Calculated properties

CrB-type NbB, (011) single crystal, in-plane transport perpendicular to [100], fully diffuse surface scattering (p = 0) / r2SCAN + a Boltzmann size-effect model (remark: not checked against measurements; its bulk resistivity comes from a calculation that missed its lab check) / ρ_film (5 nm, 295 K) 21.2 μΩ cm / ρ_film (10 nm, 295 K) 15.2 μΩ cm / ρ_film (20 nm, 295 K) 11.9 μΩ cm
gaseous HfCpF3⁻, doublet, anion of: (cyclopentadienyl)trifluorohafnium / ωB97X-D3(BJ) (remark: the ion is at best metastable) / smallest hafnium–carbon internuclear separation (central atom to ligand) 2.498 angstrom / maximum centre-to-ligand Hf–C distance 2.622 angstrom / smallest hafnium–fluorine internuclear separation (central atom to ligand) 1.987 angstrom / maximum centre-to-ligand Hf–F distance 2.000 angstrom / minimum cyclopentadienyl–hafnium–fluorine angle 102 deg / widest angle at hafnium between a cyclopentadienyl ring centroid and fluorine 156 deg
Pt/a-HfO2/Pt metal–insulator–metal (MIM) stack with (111) electrode faces, the stack's interface 1 / PBEsol (remark: one small model of the interface; the same calculation in HSE06 failed its lab check) / n-type Schottky barrier height (metal Fermi level to oxide CBM) 2.36 eV
gas-phase dissociation GaMe2(vinyl) → GaMe2 + C2H3 / B2GP-PLYP-D3(BJ)//ωB97X-D3(BJ) (remark: not checked against measurements) / bond dissociation energy (BDE) at 0 K 3.63 eV
scission of surface-bound HCOOH into surface-bound HCO and OH on Mo(110) / harmonic transition-state theory on rev-vdW-DF2 (remark: this method missed its lab check on barriers) / log10(kf/s⁻¹) at 200 °C 11.0 / log10(kf/s⁻¹) at 300 °C 11.5 / log10(kf/s⁻¹) at 400 °C 11.7 / log10 of the reverse reaction rate per site in s⁻¹ at unit coverages and 300 °C -2.5 / log10 of the reaction probability per gas-surface collision at 300 °C 0.0
H3PO4-induced rupture of the Zn–O bond of Zn(OH)(H2O)2–OZn(OH)(H2O)2 in aqueous medium (cluster representing an oxide of In, Ga, Zn or Sn, like IGZO or ITO), with 3 extra explicit water molecules and 1 M etchant, route where the new group first attaches to the metal / LC-ωPBE-D3(BJ)/SMD//B3LYP-D4 (remark: this method missed its lab check; includes the metal's uptake of water; the metal may hold too few waters; forms with a further bridge, which can be much lower, were left out) / G(reactant complex) − G(separated reactants) at 25 °C -56.9 kJ/mol / ΔG(INT) relative to isolated reactants (bond unbroken, new metal-bound group other than H₂O, T = 25 °C) -77.0 kJ/mol / free energy of the second transition state (Zn–O bond breaking) relative to the isolated reactants at 25 °C -53.3 kJ/mol / ΔG of the product complex vs. separated reactants (25 °C) -71.3 kJ/mol
amorphous InGaZnO4 with a low mass density of 5.53 g cm⁻³, Ga atom (neighbours O at 1.84, 1.86 and 1.91 Å; nearest metal Zn at 2.70 Å; 1.58 Å from the defect) with the most spin in its sphere at an O vacancy (charge +1; the missing O was bonded to 2 Ga and 3 Zn; nearest metals Ga at 1.6 Å, Zn at 2.3 Å, Zn at 2.4 Å, Ga at 2.4 Å and Zn at 2.4 Å) / r2SCAN (remark: not checked against measurements; a learned potential made the glass; this method's Ga and In couplings were 30 to 70% too small in two measured radicals; the isotropic part lacks core polarization; this form is never the stable one in HSE06) / isotropic average Tr(A)/3 of the ⁶⁹Ga hyperfine tensor 1636 MHz / principal hyperfine parameter Aii(⁶⁹Ga), smallest by absolute value 1575 MHz / principal ⁶⁹Ga HFCC (middle in magnitude) 1581 MHz / principal ⁶⁹Ga hyperfine coupling constant of largest magnitude 1751 MHz
Ir(111) slab with a p(2×2) array of O adatoms in threefold fcc positions (¼ monolayer), Zr atom (bonded to 3 N and 5 C, and to O of the surface) of intact adsorbed ZrCp(NMe2)3, areal coverage of 0.98 per square nanometer / RPBE ΔSCF on r2SCAN+rVV10 geometries (remark: its lab check passed, but had no case like this; its calibration, in a metal, may not carry over; less sure for a transition metal in a compound) / Zr 3d5/2 XPS peak position on a Fermi-referenced binding-energy scale calibrated with one measured line 180.29 eV
gas-phase reaction TaCl4(NEtMe) → TaCl4 + NEtMe / PBE0-D3(BJ) / interatomic distance from tantalum to the nitrogen atom of the leaving ligand in the reactant 1.899 angstrom / total Wiberg-Mayer bond order to the leaving ligand 1.25 / relaxed force constant of the bond that breaks 440 N/m / Bader charge of the leaving ligand in the reactant -0.29 e / electronic dissociation energy to unrelaxed fragments 435 kJ/mol
α-cristobalite SiO2(101) with OSiMe3 and OH coverages of 2.4 and 2.4 nm⁻², Cl atom (bonded to C of the surface; accepting an H bond from O) of reacted Cl2 (split into CH3Cl (with CH3 from the slab, with no bond to the surface) and Cl (on Si)), areal coverage of 0.61 per square nanometer / PBEsol ΔSCF on r2SCAN+rVV10 geometries (remark: not checked against measurements; one of several forms of this termination; other products may be lower) / Cl 2p3/2 core-level shift with respect to Cl bound to another Cl in gaseous Cl2 -2.78 eV
reaction Al(CH3CH(CH2)CH3)* + H* → Al* + CH3CH(CH3)CH3* on Al-terminated γ-TiAl(110) / RPBE//rev-vdW-DF2 (remark: this method puts whole depositions too far uphill) / reaction energy with each species adsorbed separately 0.69 eV
the product complex of the gas-phase ligand exchange Al(CH3)2Cl + SiH2Cl2 → AlH(CH3)Cl + SiHCl2CH3, singlet / PW6B95-D3(BJ)//ωB97X-D3(BJ) (remark: not checked against measurements) / enthalpy relative to the separated reactants at 298 K -49.8 kJ/mol